DFT results

Calculations on MgSiAsP (I212121) with r2SCANh yield an ε(0) of 10. Calculations on the ZrSnSe4 (10-16) surface (P-3m1) with r2SCAN+rVV10 yield a surface energy γ of 0.4 J/m². With r2SCAN+rVV10, we obtain for MgCdTeS (P3m1) a theoretical lowest direct bandgap of 1.34 eV. With B3LYP, we obtain for LiCuZrTe3 (C2/m) a total magnetic moment per atom of 0.0 Bohr magnetons per atom. With r2SCAN0, we obtain for grossular (Ca3Al2Si3O12) (remark: without LO-TO splitting) a highest-frequency Γ mode without LO–TO splitting of 1040 cm-1. Calculations on AuI (P4_2/ncm) with AMSET (on r2SCAN's bands) yield an electron drift mobility in the photodiode of 49.1 cm²/Vs and a mobility μp of holes in the photodiode material of 65.0 cm²/Vs. Calculations on LaCoAl4 (Pmma) with r²SCAN yield a product λ⟨ω²⟩ of EPC constant and mean square phonon frequency in r2SCAN, with any SOC correction of 102 meV², an ω_log (r2SCAN, with any SOC correction) of 17.3 meV and a Bc(0 K) of 0 mT. With r2SCAN+rVV10, we obtain for skutterudite Sn3Ir2Te3 (R-3) a cell volume per atom of 26 Å³ per atom. Calculations on Al2(CN2)3 (R-3c) with HSE yield a κph(300 K) along a from HSE06 Boltzmann transport calculations of 11.71 W/m·K, a κph,b (300 K, HSE06 BTE) of 11.71 W/m·K, a BTE-predicted c-direction phonon thermal conductivity κph at 300 K in HSE06 of 17.02 W/m·K, a Λ at κ_cum/κL = 0.5 (HSE06 phonon BTE, 300 K) of 27.7 nm, an isotopically pure mean κL at 300 K (HSE06, BTE) of 13.49 W/m·K and a 4-phonon scattering normalised by total scattering for heat-transporting modes at 300 K (phonon Boltzmann equation, HSE06 hybrid DFT) of 14.2 %. With r²SCAN, we obtain for the Mn4FeGe3 (0001) surface (P-31m) a vacuum work function of 4.1 eV. Calculations on AgAuS (P21/m) with r²SCAN yield a total magnetic moment per atom of 0.0 Bohr magnetons per atom. Calculations on K3Ta(O2)4 (I-42m) with r²SCAN yield a modulus of rigidity of 19 GPa and a Young's modulus of 48 GPa. Calculations on Hf3SnO8 (P2) with r²SCAN yield a K0 of 191 GPa. With r2SCAN+rVV10, we obtain for BaCaBi (I4/mmm) a modulus of rigidity of 21 GPa and a Young's modulus of 52 GPa. Calculations on Na6Au2Zn (C2/m) with r²SCAN yield an E_f of -0.2 eV atom⁻¹. Calculations on Cu2CdSiSe4 (Pmn21) with a fit to the RPA's screening (on r2SCAN's bands) yield an inverse screening length of 1.23 Å⁻¹.